Computed values

1. amorphous GeO2, reaction Ge-O + HBr → Ge-Br + H-O of one molecule with one Ge-O bond, at one 1.74 Å bond picked for a low transition state, with the attacked Ge bonded to 4 O, and the leaving O to 2 Ge at an angle of 131° to the bond, with the molecule beside it, before it reacts: r²SCAN+rVV10 (remark: a learned potential made the glass) distance between the attacked Ge and the leaving O 1.74 Å, Ge–Br distance (attacked atom to the molecule's Br) 3.14 Å, separation between the incoming molecule's Br and the transferred H 1.44 Å, distance of the transferred hydrogen atom from the leaving oxygen atom 3.24 Å